DFT results

V_O near the interface of orthorhombic HfO2 with its (100) face on amorphous Al2O3, 0.1 Å into the amorphous Al2O3 from interface 2, at a site bonded to 2 Al + 2 Hf
functional: HISS
remark: one site in one model; a metastable level in HSE06; a lower structure may be missing; the same calculation in HSE06 missed its lab check
ε(+2/+1) − E_VBM (orthorhombic HfO2): 5.13 eV